Calculated properties

* rhombohedral LaYScAlO$_6$ in R3, no. 146, -1.5% uniaxial strain along [11-20]: r²SCAN+rVV10 strain energy E$_s$ 2.133 meV atom⁻¹, longitudinal stress in uniaxial tension (+) or compression (−) -3.505 GPa
* trigonal Ta$_3$WTi$_2$C$_6$ in P$\bar{3}$m1, no. 164, +1% uniaxial strain along [11-20], other dimensions held: MACE-MPA-0 (machine-learned potential) strain energy E$_s$ 1.839 meV atom⁻¹, longitudinal stress in uniaxial tension (+) or compression (−) 5.436 GPa
* triclinic La$_4$Y$_3$AlO$_{12}$ in P$\bar{1}$, no. 2, -1.2% biaxial strain in the (100) plane: DFT (PBEsol) strain energy E$_s$ 3.007 meV atom⁻¹, mean in-plane stress (negative in compression) -2.757 GPa
* tetragonal Nb$_3$Au$_2$ in I4/mmm, no. 139, -0.5% biaxial strain in the (001) plane: PET-OMAD-S (machine-learned potential) strain energy E$_s$ 0.728 meV atom⁻¹, mean in-plane stress (negative in compression) -1.366 GPa
* tetragonal Nb$_4$Ir$_4$Ga$_2$BiSb in I$\bar{4}$, no. 82, +2.25% shear strain between [110] and [001]: CHGNet 0.3.0 (machine-learned potential) strain energy E$_s$ 0.548 meV atom⁻¹, shear stress τ 0.418 GPa
* orthorhombic Cr$_2$B$_3$ in Cmcm, no. 63, +3.6% shear strain between [100] and [001]: PET-OMat-S (machine-learned potential) strain energy E$_s$ 6.425 meV atom⁻¹, shear stress τ 7.260 GPa
* NaInO2 in R-3m, -0.8% uniaxial strain along [1-100]: DFT (PBEsol) strain energy E$_s$ 0.445 meV atom⁻¹, longitudinal stress in uniaxial tension (+) or compression (−) -1.532 GPa
* monoclinic CuHg$_2$InS$_4$ in Cm, no. 8, -3.6% biaxial strain in the (100) plane, other dimensions held: DFT (r2SCAN) strain energy E$_s$ 28.01 meV atom⁻¹, mean in-plane stress (negative in compression) -5.482 GPa
* Sc2Bi2TeSe in P4mm, +1% biaxial strain in the (100) plane: PET-OMAD-S (machine-learned potential) strain energy E$_s$ 1.288 meV atom⁻¹, mean in-plane stress (negative in compression) 0.807 GPa
* monoclinic Co$_2$Cu$_5$Ni$_5$ in C2/m, no. 12, +1.5% biaxial strain in the (001) plane, other dimensions held: EAM (force field) strain energy E$_s$ 4.976 meV atom⁻¹, mean in-plane stress (negative in compression) 4.347 GPa
* YPd5Al4 in P4/mmm, -1.5% uniaxial strain along [100]: DFT (r2SCAN) (remark: doubtful: the k-mesh, or the interpolation on it, may be too coarse) strain energy E$_s$ 1.433 meV atom⁻¹, longitudinal stress in uniaxial tension (+) or compression (−) -1.989 GPa
* Ca2LaInS4 in P2/m, -1.2% biaxial strain in the (001) plane: SCAN+rVV10 strain energy E$_s$ 2.332 meV atom⁻¹, mean in-plane stress (negative in compression) -0.977 GPa
* monoclinic RbTaP$_2$O$_8$ in C2/m, no. 12, +0.5% uniaxial strain along [001]: PET-MAD-S 1.6 (machine-learned potential) strain energy E$_s$ 0.037 meV atom⁻¹, longitudinal stress in uniaxial tension (+) or compression (−) 0.150 GPa
* tetragonal Ta$_4$Pt$_5$Pd in P4/mmm, no. 123, +3% uniaxial strain along [100]: DFT (r2SCAN) (remark: doubtful) strain energy E$_s$ 12.13 meV atom⁻¹
* Pb2SSe, sheet, +1.6% biaxial strain in its plane: DFT (PBEsol) strain energy E$_s$ 4.548 meV atom⁻¹, mean in-plane 2D stress (positive = tensile) 1.015 N/m
* trigonal CdHgSTe in P3m1, no. 156, +0.5% biaxial strain in the (11-20) plane: DFT (LDA) strain energy E$_s$ 0.299 meV atom⁻¹, mean in-plane stress (negative in compression) 0.347 GPa
* t-ZrO$_2$, +2.25% shear strain between [001] and [110]: PET-OMat-S (machine-learned potential) strain energy E$_s$ 0.363 meV atom⁻¹, shear stress τ 0.430 GPa
* cubic Li$_2$RhGa in F$\bar{4}$3m, no. 216, -2.4% biaxial strain in the (001) plane: MACE-MPA-0 (machine-learned potential) strain energy E$_s$ 4.084 meV atom⁻¹, mean in-plane stress (negative in compression) -1.909 GPa
* monoclinic Na$_3$CrH$_6$ in C2/m, no. 12, -1.5% biaxial strain in the (001) plane: SevenNet-l3i5 (machine-learned potential) strain energy E$_s$ 0.817 meV atom⁻¹, mean in-plane stress (negative in compression) -0.764 GPa
* CaSiF6 in R-3, No. 148, +2% uniaxial strain along [0001]: SevenNet-l3i5+D3(BJ) (machine-learned potential) (remark: doubtful: this method may have relaxed the cell to another structure than the given one) strain energy E$_s$ 10.60 meV atom⁻¹, longitudinal stress in uniaxial tension (+) or compression (−) 1.024 GPa
* Ge2N2O in Cmc21, -1.5% uniaxial strain along [100]: DFT (PBEsol) strain energy E$_s$ 1.642 meV atom⁻¹, longitudinal stress in uniaxial tension (+) or compression (−) -2.185 GPa
* Cu2HgGeSe3Te in Cm, +3.6% uniaxial strain along [010], other dimensions held: PET-MAD-S 1.6 (machine-learned potential) strain energy E$_s$ 8.670 meV atom⁻¹, longitudinal stress in uniaxial tension (+) or compression (−) 3.040 GPa
* orthorhombic Cs$_2$Cu$_2$ZrTe$_4$ in C222, no. 21, -2.25% biaxial strain in the (001) plane: DFT (PBEsol) strain energy E$_s$ 6.313 meV atom⁻¹, mean in-plane stress (negative in compression) -1.327 GPa
* monoclinic K$_2$PbCl$_4$ in C2/m, no. 12, -1.6% biaxial strain in the (001) plane: DFT (PBEsol) strain energy E$_s$ 1.851 meV atom⁻¹, mean in-plane stress (negative in compression) -0.453 GPa
* tetragonal MoCrPt$_6$ in P4/mmm, no. 123, +1% biaxial strain in the (100) plane: MACE-MPA-0 (machine-learned potential) strain energy E$_s$ 3.139 meV atom⁻¹, mean in-plane stress (negative in compression) 3.183 GPa
* tetragonal ordered Hf$_{0.5}$Ti$_{0.5}$Rh$_3$ in P4/mmm, no. 123, -2.4% biaxial strain in the (001) plane: hybrid DFT (HSE06) (remark: doubtful) strain energy E$_s$ 22.20 meV atom⁻¹
* orthorhombic Pd$_3$ZnO$_6$ in Cmmm, no. 65, -0.5% uniaxial strain along [010]: PET-OMAD-S (machine-learned potential) strain energy E$_s$ 0.190 meV atom⁻¹, longitudinal stress in uniaxial tension (+) or compression (−) -1.179 GPa
* W4Mo3 in I4/mmm, +2% uniaxial strain along [110], other dimensions held: PET-MAD-S 1.6 (machine-learned potential) strain energy E$_s$ 6.662 meV atom⁻¹, longitudinal stress in uniaxial tension (+) or compression (−) 6.752 GPa
* cubic W$_3$Pb in Pm$\bar{3}$n, no. 223, +1.5% biaxial strain in the (111) plane, other dimensions held: EAM (force field) strain energy E$_s$ 19.43 meV atom⁻¹, mean in-plane stress (negative in compression) 10.52 GPa
* monoclinic ordered ZrSe$_{1.5}$Te$_{0.5}$ in C2/m, no. 12, +1.5% uniaxial strain along [010]: r²SCAN+D3(BJ) strain energy E$_s$ 1.718 meV atom⁻¹, longitudinal stress in uniaxial tension (+) or compression (−) 1.411 GPa
* monoclinic Co$_3$Pt$_2$Cu in C2/m, no. 12, -1.5% biaxial strain in the (001) plane: MACE-MPA-0 (machine-learned potential) strain energy E$_s$ 5.867 meV atom⁻¹, mean in-plane stress (negative in compression) -4.939 GPa
* monoclinic Cu$_2$SiSe$_3$ in Cc, no. 9, +0.75% biaxial strain in the (010) plane: MACE-MPA-0+D3(BJ) (machine-learned potential) strain energy E$_s$ 0.768 meV atom⁻¹, mean in-plane stress (negative in compression) 0.807 GPa